First-principles data

Ba2CuPtGe6 [Amm2] was studied in MACE-MPA-0 (machine-learned potential), where its G_H equals 29.19 GPa, its VRH Young's modulus equals 75.65 GPa, its Voigt-Reuss-Hill Poisson ratio ν_VRH equals 0.296, its longitudinal sound velocity v_l (polycrystalline) equals 3.725 km/s, its polycrystalline shear wave velocity equals 2.005 km/s and its Θ_D (elastic) equals 237.3 K.
Within PET-OMAD-S (machine-learned potential), MgSiO3 post-perovskite [Cmcm] is found to have a G_H of 119.9 GPa, a VRH Young's modulus of 302.2 GPa, a Voigt-Reuss-Hill Poisson ratio ν_VRH of 0.261, a longitudinal sound velocity v_l (polycrystalline) of 9.537 km/s, a polycrystalline shear wave velocity of 5.426 km/s and a Θ_D (elastic) of 890.9 K. In experiments on MgSiO3 (enstatite, Pbca), the Poisson's ratio is 0.22. In experiments on MgSiO3 (orthorhombic perovskite, Pnma), the shear modulus is 184 GPa. In experiments on MgSiO3 (perovskite, Pnma), the longitudinal speed of sound is 10.94 km/s (298 K) and the transverse speed of sound is 6.69 km/s (298 K, isotropic average). In experiments on MgSiO3 (phase not stated), the Young's modulus is 90 GPa (ceramic) and the Debye temperature is 710 K.
Within PET-OMat-S (machine-learned potential), Cu5SnSb [P4/mmm] is found to have a G_H of 22.89 GPa, a VRH Young's modulus of 63.41 GPa, a second-order elastic constant C11 of 105.5 GPa, a second-order elastic constant C12 of 81.38 GPa, a second-order elastic constant C13 of 84.18 GPa and a second-order elastic constant C33 of 122.8 GPa.
PtAu2Zn [P4mm] was studied in PET-OMat-S (machine-learned potential), where its G_H equals 28.74 GPa, its VRH Young's modulus equals 80.89 GPa, its second-order elastic constant C11 equals 193.0 GPa, its second-order elastic constant C12 equals 118.0 GPa, its second-order elastic constant C13 equals 134.1 GPa and its second-order elastic constant C33 equals 155.2 GPa.
GeSi3 [Cmcm] was studied in PET-OMAD-S (machine-learned potential), where its G_H equals 47.90 GPa, its VRH Young's modulus equals 120.3 GPa, its Voigt-Reuss-Hill Poisson ratio ν_VRH equals 0.256, its hardness (Vickers, empirical estimate) equals 7.233 GPa, its longitudinal sound velocity v_l (polycrystalline) equals 6.797 km/s and its polycrystalline shear wave velocity equals 3.892 km/s.
Within PET-OMat-S (machine-learned potential), CoFeSb [P4/nmm] is found to have a G_H of 32.26 GPa, a VRH Young's modulus of 86.88 GPa, a second-order elastic constant C11 of 112.6 GPa, a second-order elastic constant C12 of 66.05 GPa, a second-order elastic constant C13 of 90.34 GPa and a second-order elastic constant C33 of 173.9 GPa.
Within DFT (PBEsol), Ba2HgP2 [I4/mmm] is found to have a G_H of 9.92 GPa, a VRH Young's modulus of 26.79 GPa, a second-order elastic constant C11 of 62.71 GPa, a second-order elastic constant C12 of 27.72 GPa, a second-order elastic constant C13 of 3.93 GPa and a second-order elastic constant C33 of 72.32 GPa.
Mg2SnGeAs2P2 [C2] was studied in PET-MAD-S 1.6 (machine-learned potential), where its G_H equals 27.22 GPa, its VRH Young's modulus equals 70.58 GPa, its Γ-point frequency of the computational cell's topmost phonon branch equals 351.9 cm⁻¹, its Mg2SnGeP4–Mg2SnGeAs4 mixing energy (I-4 endmembers as reference) equals 3.106 meV/atom, its Voigt-Reuss-Hill Poisson ratio ν_VRH equals 0.297 and its longitudinal sound velocity v_l (polycrystalline) equals 5.002 km/s.
Within MACE-MPA-0 (machine-learned potential), ScSb2 [I4/mcm] is found to have a G_H of 25.36 GPa, a VRH Young's modulus of 68.00 GPa, a second-order elastic constant C11 of 122.6 GPa, a second-order elastic constant C12 of 63.77 GPa, a second-order elastic constant C13 of 61.77 GPa and a second-order elastic constant C33 of 66.86 GPa.
ScAl5N6 [P31m] was studied in PET-OMAD-S (machine-learned potential), where its G_H equals 97.02 GPa, its VRH Young's modulus equals 248.0 GPa, its second-order elastic constant C11 equals 332.4 GPa, its second-order elastic constant C12 equals 142.5 GPa, its second-order elastic constant C13 equals 112.0 GPa and its second-order elastic constant C33 equals 288.6 GPa.
Within SevenNet-l3i5 (machine-learned potential), AgLuZn [P-62m] (remark: doubtful: it relaxed to a cell whose proportions differ from the given one's by over 8%) is found to have a G_H of 20.01 GPa, a VRH Young's modulus of 55.25 GPa, a second-order elastic constant C11 of 109.3 GPa, a second-order elastic constant C12 of 64.58 GPa, a second-order elastic constant C13 of 68.89 GPa and a second-order elastic constant C33 of 79.53 GPa.
Within DFT (PBEsol), PtAu3Al8 [Pm-3m] is found to have a G_H of 39.71 GPa, a VRH Young's modulus of 107.2 GPa, a Voigt-Reuss-Hill Poisson ratio ν_VRH of 0.350, a longitudinal sound velocity v_l (polycrystalline) of 4.703 km/s, a polycrystalline shear wave velocity of 2.260 km/s and a Θ_D (elastic) of 289.6 K.
Na3Li3TePo2 [Imm2] was studied in DFT (PBEsol), where its G_H equals 9.59 GPa, its VRH Young's modulus equals 25.01 GPa, its Γ-point frequency of the computational cell's topmost phonon branch equals 259.0 cm⁻¹, its Na6TePo2–Li6TePo2 mixing energy (Immm endmembers as reference) equals 45.03 meV/atom, its Voigt-Reuss-Hill Poisson ratio ν_VRH equals 0.304 and its longitudinal sound velocity v_l (polycrystalline) equals 2.896 km/s.
Mo3AsP2 [R32] was studied in PET-OMAD-S (machine-learned potential), where its G_H equals 104.0 GPa, its VRH Young's modulus equals 267.3 GPa, its Γ-point frequency of the computational cell's topmost phonon branch equals 375.7 cm⁻¹, its MoP–MoAs mixing energy (P-6m2 endmembers as reference) equals 18.88 meV/atom, its Voigt-Reuss-Hill Poisson ratio ν_VRH equals 0.285 and its longitudinal sound velocity v_l (polycrystalline) equals 6.563 km/s.
Within MACE-MPA-0 (machine-learned potential), Sc4FeRu3 [Im-3m] is found to have a G_H of 53.83 GPa, a VRH Young's modulus of 142.3 GPa, a Γ-point frequency of the computational cell's topmost phonon branch of 217.8 cm⁻¹, a ScFe–ScRu mixing energy (Pm-3m endmembers as reference) of -15.01 meV/atom, a Voigt-Reuss-Hill Poisson ratio ν_VRH of 0.322 and a longitudinal sound velocity v_l (polycrystalline) of 5.485 km/s.
Within DFT (LDA), In2Ga2As3Sb [P3m1] is found to have a G_H of 28.51 GPa, a VRH Young's modulus of 73.61 GPa, a second-order elastic constant C11 of 96.21 GPa, a second-order elastic constant C12 of 42.80 GPa, a second-order elastic constant C13 of 30.85 GPa and a second-order elastic constant C33 of 128.6 GPa.
Bi2SeO6 [Ccce] was studied in DFT (PBEsol), where its G_H equals 43.71 GPa, its VRH Young's modulus equals 116.3 GPa, its Voigt-Reuss-Hill Poisson ratio ν_VRH equals 0.330, its longitudinal sound velocity v_l (polycrystalline) equals 4.663 km/s and its polycrystalline shear wave velocity equals 2.348 km/s.
CuNbF6 [Fm-3m] was studied in SevenNet-l3i5+D3(BJ) (machine-learned potential), where its G_H equals 12.53 GPa, its VRH Young's modulus equals 34.22 GPa, its second-order elastic constant C11 equals 72.45 GPa, its second-order elastic constant C12 equals 27.17 GPa, its second-order elastic constant C44 equals 8.25 GPa and its Voigt-Reuss-Hill Poisson ratio ν_VRH equals 0.365.
Within PET-OMAD-S (machine-learned potential), Cs4HgP2 [R-3m] is found to have a G_H of 6.23 GPa, a VRH Young's modulus of 16.38 GPa, a second-order elastic constant C11 of 23.33 GPa, a second-order elastic constant C12 of 10.36 GPa, a second-order elastic constant C13 of 8.02 GPa and a second-order elastic constant C33 of 34.72 GPa.
Within PET-OMAD-S (machine-learned potential), AlB4N5 [R3m] is found to have a G_H of 234.2 GPa, a VRH Young's modulus of 560.0 GPa, a second-order elastic constant C11 of 653.8 GPa, a second-order elastic constant C12 of 151.8 GPa, a second-order elastic constant C13 of 79.94 GPa and a second-order elastic constant C33 of 835.9 GPa.
MgCd2Pd3Zn2 [Immm] was studied in PET-MAD-S 1.6 (machine-learned potential), where its G_H equals 35.37 GPa, its VRH Young's modulus equals 95.28 GPa, its Γ-point frequency of the computational cell's topmost phonon branch equals 255.8 cm⁻¹, its Mg3Pd3Zn2–Cd3Pd3Zn2 mixing energy (Immm endmembers as reference) equals -1.643 meV/atom, its Voigt-Reuss-Hill Poisson ratio ν_VRH equals 0.347 and its longitudinal sound velocity v_l (polycrystalline) equals 4.087 km/s.
Within DFT (r2SCAN), RuSbS [P21/c] is found to have a G_H of 97.04 GPa, a VRH Young's modulus of 237.6 GPa, a Voigt-Reuss-Hill Poisson ratio ν_VRH of 0.224, a longitudinal sound velocity v_l (polycrystalline) of 5.979 km/s and a polycrystalline shear wave velocity of 3.565 km/s.
Within PET-OMAD-S (machine-learned potential), BaAl2S4 [I422] is found to have a G_H of 19.49 GPa, a VRH Young's modulus of 48.94 GPa, a second-order elastic constant C11 of 54.38 GPa, a second-order elastic constant C12 of 15.46 GPa, a second-order elastic constant C13 of 18.03 GPa and a second-order elastic constant C33 of 99.69 GPa.
In5GaAs6 [P31m] was studied in DFT (PBEsol), where its G_H equals 27.32 GPa, its VRH Young's modulus equals 70.72 GPa, its Γ-point frequency of the computational cell's topmost phonon branch equals 240.0 cm⁻¹, its InAs–GaAs mixing energy (P63mc endmembers as reference) equals 4.956 meV/atom, its Voigt-Reuss-Hill Poisson ratio ν_VRH equals 0.294 and its hardness (Vickers, empirical estimate) equals 4.125 GPa.
La2InGe [Amm2] was studied in SevenNet-0 (machine-learned potential), where its G_H equals 13.94 GPa, its VRH Young's modulus equals 38.57 GPa, its Voigt-Reuss-Hill Poisson ratio ν_VRH equals 0.383, its longitudinal sound velocity v_l (polycrystalline) equals 3.384 km/s, its polycrystalline shear wave velocity equals 1.472 km/s and its Θ_D (elastic) equals 159.3 K.
Within PET-OMAD-S (machine-learned potential), BeAg2PbTe4 [I-42m] is found to have a G_H of 10.36 GPa, a VRH Young's modulus of 28.83 GPa, a second-order elastic constant C11 of 53.27 GPa, a second-order elastic constant C12 of 38.91 GPa, a second-order elastic constant C13 of 39.44 GPa and a second-order elastic constant C33 of 54.54 GPa.
Within PET-OMat-S (machine-learned potential), TaWCoRu5 [Immm] is found to have a G_H of 135.9 GPa, a VRH Young's modulus of 349.3 GPa, a Γ-point frequency of the computational cell's topmost phonon branch of 248.8 cm⁻¹, a Ta2CoRu5–W2CoRu5 mixing energy (I4/mmm endmembers as reference) of -5.666 meV/atom, a Voigt-Reuss-Hill Poisson ratio ν_VRH of 0.285 and a longitudinal sound velocity v_l (polycrystalline) of 5.765 km/s.
Pd3AuZn4 [P4/mmm] was studied in PET-MAD-S 1.6 (machine-learned potential), where its G_H equals 29.79 GPa, its VRH Young's modulus equals 82.81 GPa, its second-order elastic constant C11 equals 153.4 GPa, its second-order elastic constant C12 equals 101.7 GPa, its second-order elastic constant C13 equals 122.0 GPa and its second-order elastic constant C33 equals 129.2 GPa.
Hf2Ti4C3N [C2] was studied in PET-OMat-S (machine-learned potential), where its G_H equals 116.6 GPa, its VRH Young's modulus equals 286.8 GPa, its Γ-point frequency of the computational cell's topmost phonon branch equals 631.5 cm⁻¹, its HfTi2N2–HfTi2C2 mixing energy (Immm endmembers as reference) equals -18.04 meV/atom, its Voigt-Reuss-Hill Poisson ratio ν_VRH equals 0.229 and its longitudinal sound velocity v_l (polycrystalline) equals 6.615 km/s.
Within PET-OMAD-S (machine-learned potential), BSi2As [I-42d] is found to have a G_H of 74.16 GPa, a VRH Young's modulus of 180.4 GPa, a second-order elastic constant C11 of 182.3 GPa, a second-order elastic constant C12 of 64.46 GPa, a second-order elastic constant C13 of 71.24 GPa and a second-order elastic constant C33 of 175.2 GPa.
Within DFT (PBEsol), NaYRuH6 [F-43m] is found to have a G_H of 47.93 GPa, a VRH Young's modulus of 117.4 GPa, a second-order elastic constant C11 of 136.8 GPa, a second-order elastic constant C12 of 38.36 GPa and a second-order elastic constant C44 of 47.10 GPa.
PdNiSi2 [Cm] was studied in MACE-MPA-0 (machine-learned potential), where its G_H equals 37.46 GPa, its VRH Young's modulus equals 103.5 GPa, its Voigt-Reuss-Hill Poisson ratio ν_VRH equals 0.382, its longitudinal sound velocity v_l (polycrystalline) equals 5.277 km/s, its polycrystalline shear wave velocity equals 2.307 km/s and its Θ_D (elastic) equals 329.4 K.